DFT results

Within r²SCAN with spin–orbit coupling + Boltzmann transport with a constant mean free path, Pt₂NiGe (space group Fmmm) (r2SCAN structure, axes a < b < c) (remark: not checked against measurements) is found to have a relative resistivity change in a transverse magnetic field (orbital effect, averaged over three axes, B times mean free path of 100 T nm) of 2.8 %, a relative resistivity change in a transverse magnetic field (orbital effect, averaged over three axes, B times mean free path of 1000 T nm) of 95 %, an orbital Δρ_∥/ρ_0 averaged over three axes at Bℓ = 100 T·nm of 1.1 % and an orbital Δρ_∥/ρ_0 averaged over three axes at Bℓ = 1000 T·nm of 18 %.
An O atom (bonded to 2 In, 1 Ga and 1 Zn; 3.61 Å from the defect) at interstitial H (charge +1; as a hydroxyl; nearest metals Ga at 2.4 Å, In at 2.6 Å, In at 2.7 Å, In at 2.8 Å and In at 3.1 Å) in amorphous InGaZnO_x (In/Ga/Zn molar ratio 2/1/3) was studied in HSE06 on r²SCAN geometries (remark: such values missed their lab check; a learned potential made the glass), where its NQCC C_Q for ¹⁷O equals -2.52 MHz.
The reaction O-H* + SiH4 → O-SiH3* + H2 (first ligand exchange) on α-Al₂O₃(0001), hydroxylated, 15.3 bridging OH groups/nm² (1.37 nm² cell) was studied in RPBE//r²SCAN+rVV10 (remark: not checked against measurements), where its pre-reaction adsorption energy, negative when bound equals 0.18 eV, its overall reaction energy, from separated reactants to separated products equals 1.18 eV, its best-site reaction energy including product desorption, from separated reactants to separated products (best of the sites found) equals -0.38 eV, its pre-desorption reaction energy, from separated reactants to adsorbed products equals 1.21 eV and its desorption energy of the volatile product equals -0.03 eV.
the gas-phase ion-pair formation e⁻ + In(iPr)2 → In(iPr)⁺ + iPr⁻ + e⁻ was studied in r²SCAN-D4//ωB97X-D3(BJ) (remark: not checked against measurements), where its thermochemical threshold E_th(0 K) equals 7.60 eV.